Simulation summary

DFT (PBEsol) gives Sr4Sb2O (I4mm) a V/N of 29.7 Å³ per atom. DFT (PBEsol) gives Ni$_{3}$Ba (No. 166) (+1% uniaxial deformation along [0001]) a lowest Γ-point phonon frequency excluding acoustic modes (imaginary reported as negative) of 47.39 cm⁻¹. DFT (PBEsol) predicts that Sn$_{2}$Pb$_{3}$Se$_{4}$Te (No. 160) (under +6.75% shear between [0001] and [1$\bar{1}$00]) has a lowest Γ-point phonon frequency excluding acoustic modes (imaginary reported as negative) of 26.91 cm⁻¹. r2SCANh predicts that ZrIn$_{2}$F$_{6}$ (No. 164) (ε$_{biax}$ = -3.6% in the (0001) plane, all other strains zero) has a calculated VBM–CBM gap of 4.05 eV. MACE-MPA-0 (machine-learned potential) predicts that ZnLaSi (No. 74) has a bulk elastic modulus of 68 GPa. TPSS gives Au$_{2}$V (No. 139) (remark: not the ground state) a mean density of states in a window of roughly ±0.2 eV centred on E$_{F}$ of 0.957 states/eV per atom, an avg. Fermi velocity v$_{F}$ of 2.432 10⁵ m/s, a degree of spin polarisation around E$_{F}$ of 67.96 % and a largest atomic spin magnetic moment of 1.730 Bohr magnetons. r2SCAN meta-GGA predicts that PbZrCaO$_{5}$ (No. 2) (+2.4% uniaxial deformation along [100]) has a cell parameter a of 5.657 Å, a lattice parameter b of 6.307 Å, a c lattice constant of 7.570 Å, a density ρ of 6.082 g/cm³, a mean nearest-neighbour distance of 2.115 Å and a minimum distance from Pb to its nearest neighbors of 2.077 Å. HSE06 hybrid DFT predicts that weberite-type TaLa$_{3}$O$_{7}$ (+1% [100] uniaxial strain, lateral dimensions fixed) has a calculated E$_{g}$ (direct) of 5.142 eV. When unstrained TaLa3O7 (orthorhombic weberite, Cmcm) is measured, the band gap is 4.6 eV. PET-OMat-S (machine-learned potential) predicts that CoMo$_{2}$Ti$_{3}$ (No. 123) (remark: without LO-TO splitting) has a highest optical phonon frequency at Γ of 274 cm⁻¹. r2SCAN meta-GGA predicts that CaMnCr4Se8 (F-43m) (-1% uniaxial strain along [111]) has a total magnetic moment per atom of 1.21 μ_B/atom. r2SCAN meta-GGA predicts that AlInS$_{2}$ (No. 12) has a V/N of 25.5 Å³ per atom. SevenNet-0 (machine-learned potential) gives LiNaSeO$_{4}$ (No. 82) a ΔE$_{f}$ of -1.42 eV/atom. DFT (PBEsol) gives MoZrGe$_{4}$ (No. 65) (using the WMoGe$_{4}$ cell parameters) a resistivity ρ at 300 K of 15.5 μΩ-cm. BEEF-vdW gives Nb$_{3}$Se$_{2}$ (No. 166) a mean density of states in a window of roughly ±0.2 eV centred on E$_{F}$ of 0.860 states/eV per atom. DFT (PBEsol) predicts that CuBa$_{2}$O$_{2}$F (No. 166) has a n$_{∞}$ (orientational average) of 1.934 and a double refraction (n$_{e}$ − n$_{o}$) of -0.136. r2SCAN meta-GGA gives CoPd$_{7}$ (No. 225) (remark: without LO-TO splitting) a highest optical phonon frequency at Γ of 239 cm⁻¹. HSE06 hybrid DFT gives Mg$_{3}$SSe$_{2}$ (No. 156) a calculated E$_{g}$ (direct) of 3.738 eV and a directionally averaged hole effective mass (harmonic mean) of 0.798 m0. MACE-MPA-0 (machine-learned potential) gives InAuBa$_{2}$O$_{4}$ (No. 123) a ΔE$_{f}$ of -1.97 eV/atom. DFT-LDA predicts that Tl$_{2}$CuAgSe$_{4}$ (No. 121) has a mean density of states in a window of roughly ±0.4 eV centred on E$_{F}$ of 0.204 states/eV per atom and a highest phonon frequency at q = 0 for the cell used in the calculation of 209.5 cm⁻¹. r2SCAN meta-GGA predicts that V2Co3 (I4/mmm) (at 16 GPa) has a lowest Γ-point phonon frequency excluding acoustic modes (imaginary reported as negative) of 117.8 cm⁻¹. r2SCAN meta-GGA predicts that Mn$_{4}$NbTi (No. 216) (remark: doubtful) has a density ρ of 7.435 g/cm³, a mean nearest-neighbour distance of 2.559 Å, a cell parameter a of 6.855 Å and a ⟨d⟩ from the Mn site to its 6 NNs of 2.423 Å. DFT-LDA predicts that PtPdCa$_{2}$N$_{2}$ (No. 47) has a ΔE$_{f}$ of -0.86 eV/atom. PBEsol+DMFT predicts that MnZn3O4 (P-43m) has a largest screened d-shell local moment in the paramagnetic phase of 4.816 Bohr magnetons and a max. d-shell μ$_{inst}$ of 4.835 Bohr magnetons. DFT (PBEsol) gives Cd$_{2}$Rb$_{2}$SSe$_{2}$ (No. 12) (remark: doubtful) a directionally averaged hole effective mass (harmonic mean) of 0.583 m0.